DFT results

With PBE, we obtain for tetragonal copper oxide (CuO) [P42/mmc, #131] a density of electronic states g(E) within roughly 0.4 eV on either side of the Fermi level of 0.556 states/eV per atom. With HSEsol, we obtain for rhombohedral potassium sodium iodide (KNaI2) [R-3m, #166] a calculated Eg of 4.73 eV. Calculations on the C_N defect (next to 3 Si) in hexagonal Sn3Si3N8 [P-6, #174] (1 in 16) with r²SCAN yield a ΔE_sub of 3.36 eV. Calculations on GaAlP2 [Pmn21] with PBEsol yield a formation enthalpy of -0.48 eV atom⁻¹. Calculations on the Cd_Al defect in orthorhombic magnesium aluminum boride (MgAlB4) [Immm, #71] (1 in 4) with LAK (remark: doubtful: it includes the strain energy of another functional's geometry) yield a ΔE_sub of 2.40 eV. With AM05, we obtain for the (11-20) surface of CaMg [R-3m] (11.1 Å film) an E_vac − EF of 1.75 eV. With LDA, we obtain for an ultrathin sheet of alpha-SnO [P4/nmm, #129] (4 layers) a cleavage energy of 0.56 J/m2. Calculations on the W_Nb defect in hexagonal niobium molybdenum nitride (NbMoN2) [P-6m2, #187] (1 in 8) with r²SCAN yield a cell length a of 2.908 angstrom, a lattice constant c of 11.39 angstrom, a mean dopant-site bond length (CN = 6) of 2.178 angstrom and a relative variation of the volume per atom of -0.444 %. Calculations on rhombohedral indium niobium silicide (InNbSi2) [R3m, #160] with PET-MAD-S 1.6 (machine-learned potential) yield a cell volume per atom of 19.0 Å^3/atom. With PBE, we obtain for an ultrathin sheet of Mo3Se2S4 an IP of 5.69 eV. Calculations on trigonal chromium molybdenum tungsten nitride (Cr4MoW3N8) [P-3m1, #164] with PET-OMat-S (machine-learned potential) (remark: doubtful: the cell and its end members may not have kept one structure) yield an energy of mixing ΔE_mix (reference states: CrMoN2 and CrWN2, both in space group P-3m1) of -1.261 meV/atom. With PBE, we obtain for a (0 0 1)-oriented surface of orthorhombic zirconium platinum silicide (ZrPtSi) [Pnma, #62] (15.2 Å film) an E_vac − EF of 3.84 eV. Calculations on ZnSiN2 [P3m1] with PBE yield a cell length a of 3.072 angstrom and a lattice constant c of 5.271 angstrom. Calculations on a slab cut parallel to the (010) plane of platinum nickel germanide (PtNiGe2) (about 11 Å thick (on the ordered crystal's own axes)) with PBE yield a calculated Eg of 0.00 eV. In experiments on SrTiO3 (Pm-3m), the formation enthalpy is -400.9 kcal/mol (298 K). Calculations on tetragonal SrTiO3 [I4/mcm, #140] with PBE (remark: doubtful: it includes the strain energy of another functional's geometry) yield a formation enthalpy of -3.12 eV atom⁻¹. With PBE+D3(BJ), we obtain for the I_S defect (site 5 of 6) in monoclinic Hf3ZrS6Se2 [Cm, #8] (1 in 12) (remark: doubtful) a net spin magnetic moment per cell of 0.158 μ_B and a largest single-site spin moment (m_max) of 0.025 μ_B.